Task: estimate the hybrid DFT (HSE06) result for B on Si's site next to interstitial Cr in diamond cubic Si [Fd-3m] (charge +1, spin 2, about Cs symmetry, nucleus: Si with 1 B at 2.19 Å, 3 Si at 2.38 to 2.45 Å and 1 Cr at 2.61 Å, 2.61 Å from the atom with the most spin) (remark: the isotropic part lacks core polarization).
Answer: isotropic ²⁹Si hyperfine coupling a 2.19 MHz and axial ²⁹Si hyperfine coupling b (A∥ = a + 2b) -2.00 MHz